DFT results

| Formula | Space group | Case | Method | Remark | Result |
|---|---|---|---|---|---|
| gas-phase ion-pair dissociation e⁻ + SbF2 → SbF⁺ + F⁻ + e⁻ | - | - | r2SCAN-D4//ωB97X-D3(BJ) | not checked against measurements | 0 K thermochemical limit for the reaction 9.98 eV |
| (2×1)-reconstructed Si(100) carrying one Br on every dimer atom | - | etch step (*Si)SiBr3 → *SiBr + SiBr2(g) (SiBr2 leaving; once the site has reacted with 2 HBr), surface area of 1.18 nm² per cell | r2SCAN+rVV10 | this method missed its lab check on barriers; includes the strain of a crowded layer | energy barrier 1.23 eV; reverse barrier from the adsorbed products 1.12 eV |
| A-La2O3 | - | Y_{La}, net spin moment: 0 μB for charge 0, 1 μB for charge -1 | hybrid DFT (HSE06) | the host also self-traps holes; such energies were too low in their lab check | photon energy of vertical emission on hole capture at charge -1, if radiative 4.04 eV |
| gaseous ZrF⁺ | - | cation of: zirconium monofluoride | ωB97M-V//ωB97X-D3(BJ) | - | ground-state 2S + 1 value 3 |
| amorphous InGaZnO4 generated with a cooling rate of 3 K/ps | - | O atom (bonded to 2 In, 1 Ga and 1 Zn; 3.23 Å from the defect) at an O vacancy (charge 0; the missing O was bonded to 1 Ga and 2 Zn; nearest metals Zn at 1.5 Å, Ga at 1.7 Å, Zn at 1.9 Å, Zn at 3.2 Å and Zn at 3.5 Å) | LAK on r2SCAN geometries | such values missed their lab check; a learned potential made the glass | oxygen-17 quadrupolar coupling C_Q 2.28 MHz |
| a-In–Ga–Zn–O with cation ratio In:Ga:Zn = 4:1:1 | - | O atom (bonded to 3 In and 1 Zn at 2.04 to 2.19 Å), undefected host, quenched structure no. 1 | DFT (r2SCAN) | such values missed their lab check; a learned potential made the glass | oxygen-17 quadrupolar coupling C_Q -2.07 MHz; asymmetry ηQ of the quadrupole coupling tensor 0.39 |
| cluster of 3 Sb atoms on the bare AlN(10-10) surface | - | lowest-energy structure found, unreacted with the surface | rev-vdW-DF2 | the same calculation in r2SCAN+rVV10 missed its lab check | average adatom–adatom binding energy per atom of the cluster, isolated-adatom reference (positive = attractive) 0.73 eV; E_detach (one atom to an isolated adatom) 0.64 eV; energy released per atom on forming the adsorbed cluster from free gas-phase atoms (positive if exothermic) 3.11 eV |
| AlN in the NaCl (B1) structure containing 8.33% lanthanum on the metal sites | - | cell and ions relaxed to zero stress, single Al44La4N48 SQS cell | DFT (LDA) | not checked against measurements | a lattice parameter 4.179 angstrom |
| the sublimation Al2(OtBu)2(Me)2Cl2(s) → Al2(OtBu)2(Me)2Cl2(g) | - | molecular crystal, space group P21/c, 2 formula units per primitive cell, hypothetical packing copied from the Ga analogue | r2SCAN+rVV10//rev-vdW-DF2 | the same calculation in rev-vdW-DF2 missed its lab check on differences between like compounds | sublimation energy excluding zero-point and thermal contributions 101.1 kJ/mol; molar enthalpy of sublimation at T = 298 K, taken as the electronic sublimation energy minus 2RT 96.1 kJ/mol |
| NTi2 | P4_2/mnm, #136 | V_N–H complex | r2SCAN+rVV10 on rescaled r2SCAN geometries | not checked against measurements | base-10 logarithm of the number of vacancies per host atom needed to bind half of the hydrogen atoms at 100 °C -5.7; base-10 logarithm of the number of vacancies per host atom needed to bind half of the hydrogen atoms at 400 °C -3.3; base-10 logarithm of the number of vacancies per host atom needed to bind half of the hydrogen atoms at 800 °C -2.2 |
| PTa | I4_1md, #109 | freestanding NW (wire axis ∥ [100], D = 1.2 nm), wire stoichiometry Ta12P12, 24 atoms in the 1D unit cell, temperature 300 K, axial current flow | DFT (r2SCAN) | not checked against measurements; magnetic here, unlike the bulk, perhaps spuriously; functionals differ widely on its moments; not relaxed again in its lowest spin state; another spin state competes; the k-mesh may miscount a channel | G_ball 4.60 G₀; ballistic conductance per unit cross-sectional area 0.314 ×10¹⁵ S/m²; ballistic conductance per unit area relative to bulk 6.14; bulk-normalized conductivity (CRTA, same τ as bulk) 3.36; ratio of majority-spin to total ballistic conductance 49 % |
| monoclinic HfO2 | P2_1/c, #14 | Ru_{Hf}, net spin moment: 2 μB for charge 0, 1 μB for charge -1 | HISS | such values missed their lab check | Eem for electron capture at q = 0 (vertical, if radiative) 2.52 eV; vertical photoionization energy for electron emission from charge state -1 4.37 eV |
| Mg at the Σ5 symmetric tilt grain boundary on the (210) plane with [001] tilt axis in fcc Rh | - | Rh substitutional site, 3.7 Å off the boundary plane, 1 solute/0.81 nm² | DFT (r2SCAN) | this method missed its lab check | energy of the segregated solute minus that of the solute on a substitutional site in bulk Rh -0.07 eV |
| Co at the Ru/TiN coincidence phase boundary, (0001) plane of Ru against the Ti-terminated (111) plane of TiN | - | 1 solute per 1.01 nm², 16:13 surface unit cell match, twist angle 13.9°, TiN strain 0.3% and 0.3% | RPBE | the same calculation in r2SCAN missed its lab check; an idealized interface, with no sites tried inside the TiN; the conductor would break within itself first | Rice-Wang change in work of separation per solute atom, solute on the TiN fracture surface (negative if embrittling) 0.45 eV |
| cleavage of the ZnCl2–CO bond in gas-phase ZnCl2(CO) | - | - | ωB97M-V//ωB97X-D3(BJ) | not checked against measurements | bond strength (BDE, 0 K) 0.14 eV |
| 3C-CSi | - | Fe_{Si}, neutral charge state, defect density 1×10²⁰ cm⁻³ | HSE06 (partly with r2SCAN force constants) + T-matrix and Boltzmann transport | the same calculation in r2SCAN missed its lab check; from a small supercell, whose images affect the defect strongly | average phonon-defect relaxation rate 1/τ at 2 THz, mass mismatch only 0.070 ns⁻¹; average phonon-defect relaxation rate 1/τ at 3 THz, mass mismatch only 0.42 ns⁻¹; average phonon-defect relaxation rate 1/τ at 4 THz, mass mismatch only 1.7 ns⁻¹; average phonon-defect relaxation rate 1/τ at 6 THz, mass mismatch only 21 ns⁻¹; average phonon-defect relaxation rate 1/τ at 8 THz, mass mismatch only 96 ns⁻¹; average phonon-defect relaxation rate 1/τ at 12 THz, mass mismatch only 41 ns⁻¹ |